Calculations on a (101) slab of YOCl (yttrium oxychloride) (P4/nmm) (6.6 Å slab) with PBE (remark: doubtful: it includes the strain energy of another functional's geometry) yield a surface energy of 0.48 J/m².

With HSE06@PBE, we obtain for the (11-20) surface of Li2HfF6 (P-31m) (7.5 Å film) an electron affinity of 2.64 eV.